Calculated properties

r²SCAN+rVV10 run on C11H13N2O2PS in P-1 finished: DOS effective mass md* of the conduction band = 11 m_0, effective density of states for electrons at room temperature = 9.3e+20 per cm³, ΔE to next CB = 0.01 eV, effective mass (holes) = 6.1 m_0, mh* (DOS) = 6.7 m_0, valence band effective density of states Nv at room temperature = 4.3e+20 per cm³